First-principles data

Within r²SCAN+rVV10, a free-standing (100) slab of antipolar orthorhombic (Pbca) Hf<sub>0.5</sub>Zr<sub>0.5</sub>O<sub>2</sub> with 6 cation layers (indices for lattice parameters 10.0, 5.2 and 5.1 Å, cation planes alternately Hf and Zr, ε<sub>biaxial</sub> = +1.5%, pristine surfaces) (remark: the same calculation in HSE06 missed its lab check; the k-mesh can miss a band edge) is found to have an ionization energy from the bulk VBM averaged over both surfaces of 7.93 eV. Within one-shot HSE06 on r²SCAN+rVV10 orbitals and geometries, a free-standing (111) film of 5 cation layers cut from polar orthorhombic (Pca21) HfO2 (polar axis c, with 4 H2O taken up on each face per 45 Å² cell) (remark: this method missed its lab check; some molecules are loosely bound and turn easily; sensitive to the arrangement of H; the k-mesh can miss a band edge) is found to have a bulk-based ionization potential (IP) of the positive polar face of 5.74 eV and an IE from the bulk valence band edge (P⁻ face) of 7.50 eV. an unsupported 12-cation-layer slab model of the (0001) surface of α-Al<sub>2</sub>O<sub>3</sub> (corundum, R-3c) (hkl relative to a 4.8 Å × 4.8 Å × 13.0 Å cell, unpassivated) was studied in r²SCAN+rVV10 (remark: not checked against measurements; the k-mesh can miss a band edge), where its two-surface average ionization energy (IE) equals 6.65 eV, its mean electron affinity of the two faces equals 1.24 eV and its calculated band gap (counting any surface states) equals 5.41 eV. Within one-shot HSE06 on r²SCAN+rVV10 orbitals and geometries, free-standing TiO<sub>2</sub> in the rutile structure (P42/mnm, (001) slab, thickness = 10 cation layers) (under -2% biaxial strain, clean surfaces) (remark: not checked against measurements; the k-mesh can miss a band edge) is found to have a depth of the valence band maximum below the higher of the two surface vacuum levels of 7.08 eV and a depth of the valence band maximum below the lower of the two surface vacuum levels of 7.07 eV. a free-standing (011) film of 8 cation layers cut from polar orthorhombic (Pca21) ZrO2 (polar axis c, with 3 × (O replaced by NH) on each face per 38 Å² cell) was studied in r²SCAN+rVV10 (remark: the same calculation in HSE06 missed its lab check; it may have no barrier to the lower form; sensitive to the arrangement of H; only metastable; the k-mesh can miss a band edge), where its bulk-based ionization potential (IP) of the positive polar face equals 5.04 eV and its IE from the bulk valence band edge (P⁻ face) equals 6.06 eV. a free-standing (01-11) film of 2 cation layers cut from hexagonal (P-3m1) La2O3 (hkl relative to a 3.9 Å × 3.9 Å × 6.1 Å cell, unpassivated) was studied in HSE06 on r²SCAN+rVV10 geometries (remark: not checked against measurements; the k-mesh can miss a band edge), where its two-surface average ionization energy (IE) equals 5.59 eV, its mean electron affinity of the two faces equals 1.22 eV and its calculated band gap (counting any surface states) equals 4.38 eV. Within r²SCAN+rVV10, a (0001) slab in vacuum with 2 cation layers cleaved from bulk wurtzite GaN (space group P6_3mc) (2×2 slab, positive and negative faces covered with OH⁻ and H⁺, respectively, at 3 per 35 Å² each) (remark: the same calculation in HSE06 missed its lab check; sensitive to the arrangement of H; the k-mesh can miss a band edge) is found to have a bulk-based ionization potential (IP) of the positive polar face of 6.81 eV and an IE from the bulk valence band edge (P⁻ face) of 4.48 eV. Within one-shot HSE06 on r²SCAN+rVV10 orbitals and geometries, a free-standing (100) film of 4 cation layers cut from body-centred tetragonal (P42/mnm) ZnO (indexed on a 5.5 × 5.5 × 3.3 Å cell, bare) (remark: not checked against measurements; the k-mesh can miss a band edge) is found to have a two-surface average ionization energy (IE) of 6.92 eV, a mean electron affinity of the two faces of 4.16 eV and a calculated band gap (counting any surface states) of 2.76 eV. free-standing GeO<sub>2</sub> in the rutile structure (P42/mnm, (001) slab, thickness = 10 cation layers) (no adsorbates) was studied in r²SCAN+rVV10 (remark: the same calculation in HSE06 missed its lab check; the k-mesh can miss a band edge), where its ionization energy from the bulk VBM averaged over both surfaces equals 7.12 eV.